Simulation summary

| compound | case | theory | remark | result |
|---|---|---|---|---|
| SiO2(0001) (α-quartz) with a surface hydroxyl density of 9.7 nm⁻² in the form of geminal silanols | etch step (*O)SiF3 + HF(g) + HF(g) → *OH + HF(g) + SiF4(g) (HF breaking the last Si-O back bond, with a second HF as the proton's relay; once the site has reacted with 1 HF), 1.44 nm² cell | r2SCAN+rVV10 | other bonds change too; the saddle covers only a later part of the step | zero-point energy correction to the activation barrier, relative to the adsorbed state -0.05 eV; zero-point contribution to the energy of the transition state above the separated reactants 0.12 eV |
| TiN(111), with a full layer of O in the places of the next N, and H on one O in three | reaction O-H* + WF6 → O-WF5* + HF (first ligand exchange), 0.93 nm² cell | r2SCAN+rVV10 | - | ΔZPE‡ (transition state minus adsorbed state) -0.02 eV; zero-point vibrational contribution to the energy of the activated complex, relative to the separated reactants -0.04 eV; zero-point energy correction to the adsorption energy before reaction -0.02 eV; ΔE_ZPE of the overall reaction, from separated reactants to separated products -0.14 eV |
| H-covered Si(100)-(2×1) at 1 ML (one H per dimer atom) | reaction Si-H* + Mn(EtCp)2 → Si-Mn(EtCp)* + EtCpH (ligand exchange on a hydrogen-ended surface), 1.18 nm² cell | r2SCAN+rVV10 | its electronic state is in doubt; the saddle covers only a later part of the step | ΔZPE‡ (transition state minus adsorbed state) -0.02 eV |
| bare Mo(110) facet | reaction CCTBA → CO* + C11H10Co2O5* (dissociative adsorption), 1.12 nm² cell | r2SCAN+rVV10 | the saddle may be that of another motion | ΔZPE‡ (transition state minus adsorbed state) 0.00 eV; zero-point vibrational contribution to the energy of the activated complex, relative to the separated reactants -0.12 eV |
| pristine monoclinic ZrO2(001) | etch step SF6(g) → F (on 2 Zr) + SF5 (on 1 O and 1 Zr) (SF6 breaking its S-F bond), 1.07 nm² cell | r2SCAN+rVV10 | the surface is metastable, as it has a lower form | zero-point energy correction to the activation barrier, relative to the adsorbed state -0.12 eV; zero-point contribution to the energy of the transition state above the separated reactants -0.11 eV; zero-point correction to the adsorption energy before reaction 0.02 eV; change in zero-point energy from the separated reactants to the product 0.01 eV |
| fluorinated (-111)-oriented slab of monoclinic HfO2 with 18.3 × 10¹⁴ fluorine atoms per cm² | ligand transfer F* + SnCl4 → Cl* + SnFCl3, which hands Cl to a top Hf atom (originally bonded to 5 F and 3 O), 1.31 nm² cell | r2SCAN+rVV10 | the saddle may be that of another motion; the starting site has a lower form; the surface is metastable, as it has a lower form | zero-point energy correction to the activation barrier, relative to the adsorbed state 0.00 eV; zero-point contribution to the energy of the transition state above the separated reactants 0.01 eV |
| H-covered Ge(111) | reaction GeH3SiH3(g) + H* → GeH3* + SiH4(g) (exchange with a surface group; the molecule's Ge atom gives one of its own H atoms to the leaving group, and takes the surface's) at a surface Ge atom, 1.25 nm² cell | r2SCAN+rVV10 | - | ΔZPE‡ (transition state minus adsorbed state) -0.07 eV; zero-point vibrational contribution to the energy of the activated complex, relative to the separated reactants -0.05 eV; zero-point energy correction to the adsorption energy before reaction 0.02 eV; ΔE_ZPE of the overall reaction, from separated reactants to separated products -0.01 eV |
| bare Ta(110) facet | reaction AlMe3 → AlMe2* + Me* (dissociative adsorption), 1.23 nm² cell | r2SCAN+rVV10 | - | ΔZPE‡ (transition state minus adsorbed state) -0.04 eV; zero-point vibrational contribution to the energy of the activated complex, relative to the separated reactants -0.04 eV; zero-point energy correction to the adsorption energy before reaction 0.00 eV; zero-point correction to ΔE_rxn, from the separated reactants to the product -0.01 eV |
| Si0.5Ge0.5(100), with OH on each dimer's Si and H on its Ge, on alternate sides of the row | reaction O-H* + TiCl4 → O-TiCl3* + HCl (first ligand exchange), 1.22 nm² cell | r2SCAN+rVV10 | one random arrangement of the alloy | ΔZPE‡ (transition state minus adsorbed state) -0.15 eV; zero-point vibrational contribution to the energy of the activated complex, relative to the separated reactants -0.12 eV; zero-point energy correction to the adsorption energy before reaction 0.03 eV; ΔE_ZPE of the overall reaction, from separated reactants to separated products -0.11 eV |
| (OH + H)/AlN(10-10) (1 OH per top Al site, 1 H per top N site) | etch step *Al + *OH + HF(g) + H2O(g) → *Al-F + H2O(g) + H2O(g) (HF turning OH into H2O, with H2O as the proton's relay), 0.93 nm² cell | r2SCAN+rVV10 | the surface is metastable, as it has a lower form | ΔZPE‡ (relative to the adsorbed state) -0.11 eV; zero-point energy difference, transition state minus isolated reactants 0.08 eV; ΔE_ZPE (coadsorption of both molecules, before reaction) 0.19 eV; ZPE contribution to the overall reaction energy (reactants and products both separated) 0.01 eV |
| β-Si3N4(0001) with 6.0 NH2 and 6.0 NH per nm² | etch step (*N)2(*NH)SiF + HF(g) → (*N)(*NH)SiF2 + *NH (HF breaking the Si-N back bond (to *N)), 1.50 nm² cell | r2SCAN+rVV10 | - | zero-point energy correction to the activation barrier, relative to the adsorbed state 0.05 eV; zero-point contribution to the energy of the transition state above the separated reactants 0.10 eV; zero-point correction to the adsorption energy before reaction 0.05 eV; change in zero-point energy from the separated reactants to the product 0.12 eV |
| bare amorphous Al2O3 | etch step *AlCl2 + HCl(g) → *AlCl2-Cl + H (on 1 O) (HCl splitting its H-Cl bond; once the site has reacted with 2 HCl), at a site with one Al that starts bonded to O at 1.84, O at 1.87, O at 1.90, Cl at 2.12 and Cl at 2.39 Å, 1.11 nm² cell | r2SCAN+rVV10 | one patch of a glass that a learned potential made | ΔZPE‡ (relative to the adsorbed state) 0.02 eV; zero-point energy difference, transition state minus isolated reactants 0.04 eV; ZPE correction to the reactant adsorption energy 0.02 eV; zero-point vibrational energy (ZPVE) contribution to the reaction energy from isolated reactants to product 0.10 eV |
| hydroxylated rutile SnO2(110) with 4.7 on-top OH and 4.7 bridging OH per square nanometre | reaction O-SnBr3* + H2O → O-SnBr2(OH)* + HBr (co-reactant's ligand exchange; following O-H* + SnBr4 → O-SnBr3* + HBr; the grafted Sn is bonded to one O and one OH of the surface), 1.29 nm² cell | r2SCAN+rVV10 | sensitive to the slab's thickness | ΔZPE‡ (transition state minus adsorbed state) -0.14 eV; zero-point vibrational contribution to the energy of the activated complex, relative to the separated reactants -0.03 eV; zero-point energy correction to the adsorption energy before reaction 0.11 eV; ΔE_ZPE of the overall reaction, from separated reactants to separated products -0.05 eV |
| otherwise H-covered diamond(001)-2×1 | reaction H(g) + CH3* → CH4(g) (abstraction by a radical) at a surface C atom, a neighbouring C bears H, 1.01 nm² cell | r2SCAN+rVV10 | - | ΔZPE‡ (transition state minus adsorbed state) 0.04 eV; zero-point vibrational contribution to the energy of the activated complex, relative to the separated reactants 0.05 eV; zero-point energy correction to the adsorption energy before reaction 0.01 eV; ΔE_ZPE of the overall reaction, from separated reactants to separated products 0.13 eV |
| OH-terminated anatase TiO2(001) with 4.7 terminal OH groups per nm² | reaction O-H* + Ti(C5Me5)(OMe)3 → O-Ti(C5Me5)(OMe)2* + MeOH (first ligand exchange), 1.28 nm² cell | r2SCAN+rVV10 | - | ΔZPE‡ (transition state minus adsorbed state) -0.05 eV; zero-point vibrational contribution to the energy of the activated complex, relative to the separated reactants -0.03 eV; zero-point energy correction to the adsorption energy before reaction 0.01 eV; ΔE_ZPE of the overall reaction, from separated reactants to separated products -0.01 eV |
| bare Ag(111) facet | reaction Ti(NMe2)4 → Ti(NMe2)3* + NMe2* (dissociative adsorption), 1.15 nm² cell | r2SCAN+rVV10 | - | ΔZPE‡ (transition state minus adsorbed state) -0.03 eV; zero-point vibrational contribution to the energy of the activated complex, relative to the separated reactants -0.03 eV; zero-point energy correction to the adsorption energy before reaction -0.01 eV; zero-point correction to ΔE_rxn, from the separated reactants to the product -0.03 eV |
| adsorbate-free (10-10) surface of wurtzite-type ZnO | reaction Zr(NMe2)4 → Zr(NMe2)3* + NMe2* (dissociative adsorption), 1.34 nm² cell | r2SCAN+rVV10 | crowded by its periodic images; the saddle covers only a later part of the step | ΔZPE‡ (transition state minus adsorbed state) 0.00 eV; zero-point vibrational contribution to the energy of the activated complex, relative to the separated reactants -0.03 eV |
| GaN(0001) at θ(F) = 0.75 ML with respect to top-layer Ga | ligand transfer F* + SiCl2(CH3)2 → Cl* + SiFCl(CH3)2, which hands Cl to a top Ga atom (originally bonded to 3 N and 3 F), 1.40 nm² cell | r2SCAN+rVV10 | other bonds change too; the polar slab has an unscreened field | zero-point energy correction to the activation barrier, relative to the adsorbed state -0.04 eV; zero-point contribution to the energy of the transition state above the separated reactants -0.02 eV; zero-point correction to the adsorption energy before reaction 0.02 eV; zero-point contribution to the reaction energy with reactants and products both at infinite separation -0.01 eV |
| 2×1-reconstructed clean Ge(001) | reaction P (second layer) + Ge (top layer) → P (top layer) + Ge (second layer) (direct exchange between the top two layers; the two bonded atoms swap places directly, with no adatom or vacancy to help), 2.56 nm² cell | r2SCAN+rVV10 | its electronic state is in doubt; the reference surface relaxed to a lower form | ΔZPE‡ -0.03 eV |
| InN (0001) surface, 2×2, In adatoms, otherwise adsorbate-free | reaction C3H8(g) → CH(CH3)2* + H* (dissociative adsorption; CH(CH3)2 goes to the In adatom and H to the In rest atom) at an adatom and the nearest rest atom (bare In and bare In), 1.30 nm² cell | r2SCAN+rVV10 | its electronic state is in doubt; the path was followed in a higher electronic state; the surface has already gained unpaired spins | ΔZPE‡ (transition state minus adsorbed state) -0.19 eV; zero-point energy correction to the adsorption energy before reaction 0.01 eV |
| amorphous Si2N2O with 1.7 NH2, 3.4 OH and 3.4 NH per nm² | reaction NH2* + N2H4 → NHNH2* + NH3 (surface group's replacement), 1.18 nm² cell | r2SCAN+rVV10 | one patch of a glass that a learned potential made | zero-point correction to the barrier height measured from the adsorbed reactants -0.12 eV; zero-point correction to ETS − E(separated reactants) 0.00 eV; zero-point energy correction to the adsorption energy before reaction 0.11 eV |
| amorphous Ta2O5 with 4.7 OH per nm² | reaction O-Hf(NMe2)3* + H2O → O-Hf(NMe2)2(OH)* + HNMe2 (co-reactant's ligand exchange; following O-H* + Hf(NMe2)4 → O-Hf(NMe2)3* + HNMe2; the grafted Hf is bonded to one O and one OH of the surface), 1.27 nm² cell | r2SCAN+rVV10 | one patch of a glass that a learned potential made; the starting surface has a lower form | ΔZPE‡ (transition state minus adsorbed state) -0.02 eV; zero-point vibrational contribution to the energy of the activated complex, relative to the separated reactants 0.10 eV; zero-point energy correction to the adsorption energy before reaction 0.13 eV |
| hydroxylated hexagonal La2O3(0001) surface with 10.0 OH/nm² | reaction OH* + aniline → NHPh* + H2O (surface group's replacement), 1.20 nm² cell | r2SCAN+rVV10 | a more strongly bound state lies off this path; the saddle covers only part of the step; the saddle may be that of another motion | ΔZPE‡ (transition state minus adsorbed state) -0.08 eV |
| clean (10-10) face of GaN in which one silicon atom occupies the nearest like surface site sharing no bond with the reaction site | reaction NH3(g) → NH2* + H* (dissociative adsorption; NH2 goes to the Ga atom and H to the N atom) at two bonded surface atoms (bare Ga and bare N), 1.32 nm² cell | r2SCAN+rVV10 | the adsorbed state is at another site | ΔZPE‡ (transition state minus adsorbed state) -0.14 eV; zero-point energy correction to the adsorption energy before reaction 0.11 eV |
| H-covered Ge(001)-2×1 | reaction GeH4(g) + H* → GeH3* + H2(g) (exchange with a surface group; the molecule's Ge atom gives one of its own H atoms to the leaving group, and takes the surface's) at a surface Sn atom next to Ge, 2.56 nm² cell | r2SCAN+rVV10 | - | ΔZPE‡ (transition state minus adsorbed state) -0.12 eV; zero-point vibrational contribution to the energy of the activated complex, relative to the separated reactants -0.09 eV; zero-point energy correction to the adsorption energy before reaction 0.03 eV |
| fluorinated beta-Ga2O3(010), 11.6 F/nm² | ligand transfer F* + SiH4 → H* + SiH3F, which hands H to a top Ga atom (originally bonded to 3 F and 2 O), 1.37 nm² cell | r2SCAN+rVV10 | the surface is metastable, as it has a lower form | zero-point energy correction to the activation barrier, relative to the adsorbed state 0.00 eV; zero-point contribution to the energy of the transition state above the separated reactants 0.07 eV; zero-point correction to the adsorption energy before reaction 0.07 eV; zero-point contribution to the reaction energy with reactants and products both at infinite separation 0.04 eV |
| bare Ti(0001) facet | reaction NH3 → NH2* + H* (dissociative adsorption), 1.19 nm² cell | r2SCAN+rVV10 | r2SCAN+rVV10's magnetism here may be an artefact | ΔZPE‡ (transition state minus adsorbed state) -0.17 eV; zero-point vibrational contribution to the energy of the activated complex, relative to the separated reactants -0.08 eV; zero-point energy correction to the adsorption energy before reaction 0.09 eV; zero-point correction to ΔE_rxn, from the separated reactants to the product -0.09 eV |
| otherwise hydrogen-covered (000-1) face of 4H-SiC with bilayer steps | reaction SiH2Cl* + H* → SiH2* + HCl(g) (elimination from an adsorbed fragment; the group's Cl leaves with the other site's H, and its Si atom bonds to that site) at an atom of a step's edge and a top atom bonded to it (Si-SiH2Cl and C-H), 2.62 nm² cell | r2SCAN+rVV10 | - | ΔZPE‡ -0.10 eV; ZPE(separated products) − ZPE(initial state) -0.15 eV |
| bare Co(0001) | reaction OH* → O* + H* (ligand's decomposition on a metal; following H2O → OH* + H), 0.84 nm² cell | r2SCAN+rVV10 | - | ΔZPE‡ -0.18 eV; ZPE correction to the reaction energy -0.10 eV |
| (111) surface of palladium carrying 1.0 F per nm² on the terrace | etch step *Pd + *F → PdF(g) (the Pd is an adatom, and takes F from the terrace), 1.05 nm² cell | r2SCAN+rVV10 | r2SCAN+rVV10's magnetism here may be an artefact | zero-point energy correction to the barrier height -0.01 eV |
| clean GaAs (110) | reaction Te(C2H5)2(g) → TeC2H5* + C2H5* (dissociative adsorption; TeC2H5 goes to the Ga atom and C2H5 to the As atom) at two bonded surface atoms (bare Ga and bare As), 1.35 nm² cell | r2SCAN+rVV10 | - | ΔZPE‡ (transition state minus adsorbed state) -0.06 eV; zero-point vibrational contribution to the energy of the activated complex, relative to the separated reactants -0.04 eV; zero-point energy correction to the adsorption energy before reaction 0.02 eV; zero-point correction to ΔE_rxn, from the separated reactants to the product 0.02 eV |
| bixbyite-structure In2O3(111) surface hydroxylated with 3.4 bridge-bonded OH per nm² | reaction O-H* + InCl3 → O-InCl2* + HCl (first ligand exchange), 1.78 nm² cell | r2SCAN+rVV10 | the saddle may be that of another motion | ΔZPE‡ (transition state minus adsorbed state) -0.11 eV; zero-point vibrational contribution to the energy of the activated complex, relative to the separated reactants -0.07 eV |